DFT results

a-Al₂O₃ with F coverage of 7.2 nm⁻², surface Al atom (bonded to F and 3 O; 1.6 Å below the adsorbate-free surface's top heavy atom) beside intact adsorbed AlMe2(OiPr), adsorbed at a surface density of 0.90 × 10¹⁴ per cm² / HSE06 ΔSCF on r²SCAN+rVV10 geometries (remark: its lab check passed, but had no case like this; one small patch, and a learned potential made the glass; the surface is metastable, as it has a lower form; a bond of the surface opens) / Al 2p3/2 relative binding energy (substrate line set to zero): -0.10 eV